Formula & Symmetry & Case & Method & Remark & Result \\
\hline
LaBC (100) surface & No. 107 & 9.9 Å thick & PET-OMAD-S (machine-learned potential) & - & surface energy 0.7 J/m2 \\
α-LiAlO$_{2}$ (11$\bar{2}$0) surface & - & 4.2 Å thick & DFT-PBE & - & electron affinity 2.8 eV \\
Mg$_{5}$ZnO$_{6}$ (100) surface & No. 12 & 6.4 Å thick & DFT-PBEsol & - & ionization potential 5.2 eV \\
Ta$_{2}$WMoS$_{8}$ & No. 25 & - & DFT-PBE & - & density of states within about 0.4 eV of the Fermi level 0.329 states/eV per atom \\
GeBi$_{2}$Te$_{4}$ & - & point defect Ti$_{\mathrm{Bi}}$ (site 2 of 2) in a sheet, 1/8 substitution & DFT-r2SCAN & doubtful & net spin moment of the cell 1 μB \\
MgZnSe$_{2}$ & No. 156 & neutral point defect Va$_{\mathrm{Zn}}$ (site 1 of 3), 36-atom supercell & WC & doubtful: the moment doesn't fit the electron count, so bands are partly filled on this k-mesh & calculated widest gap near the Fermi level 1.337 eV; calculated gap between filled and empty levels 0.000 eV \\
SnGe2O6 & C2 & - & DFT-PBE & doubtful & lattice constant a 7.374 Å; mean distance from Ge to its 4 nearest neighbours 1.777 Å \\
beta-Si$_{3}$N$_{4}$ & No. 176 & point defect S$_{\mathrm{N}}$ (site 1 of 2), 1/16 substitution & DFT-PBEsol & - & net spin moment of the cell 1 μB; largest spin moment on one atom 0.372 μB \\
lautite (CuAsS) & - & point defect Ni$_{\mathrm{Cu}}$, 1/8 substitution & DFT-r2SCAN & - & substitution energy 0.2 eV \\
WAu$_{7}$ & No. 229 & - & DFT-r2SCAN & - & calculated band gap 0.0 eV \\
BiSbSeTe$_{2}$ & No. 12 & sheet, 2L & PBE+D3(BJ) & - & cleavage energy 0.4 J/m2 \\
ScSe & No. 139 & point defect I$_{\mathrm{Se}}$, doped at 1 in 16, biaxially strained by -1.6% in the (001) plane & DFT-PBE & - & substitution energy 2.6 eV \\